DFT results

Compound & Space group & Case & Method & Remark & Mean nearest-neighbour distance [angstrom] & Vertical distance between the film's topmost and bottommost nuclei [angstrom] & Closest atom–atom distance [angstrom] \\
\hline
Y4RhNi & C2/c & (001) surface, 5.0 Å film & r2SCAN & - & 2.625 & 3.766 & 2.578 \\
MnCr2TaO8 & Cmmm & (010) surface plane, d_slab = 9.6 Å & r2SCAN & not the ground state & 1.889 & 8.844 & 1.844 \\
TaGeSb & P4/nmm & (100) surface plane, d_slab = 5.6 Å & r2SCAN & - & 2.706 & 3.932 & 2.590 \\
HfPd6Zn5 & Cmmm & (010) surface plane, d_slab = 6.0 Å & r2SCAN & - & 2.671 & 4.351 & 2.652 \\
NaAlSi & P4/nmm & (100) surface plane, d_slab = 6.2 Å & r2SCAN & - & 2.701 & 4.429 & 2.430 \\
Ag2SiTe3 & Cmc21 & (010) surface plane, d_slab = 3.8 Å & HSE06 & - & 2.533 & 2.159 & 2.416 \\
ScIrGa2 & P21/m & (001) surface, 14.4 Å film & r2SCAN & - & 2.587 & 12.29 & 2.517 \\
Mg6Ir2Ag & P-3m1 & (11-20) surface, 9.1 Å film & r2SCAN & - & 2.664 & 7.432 & 2.540 \\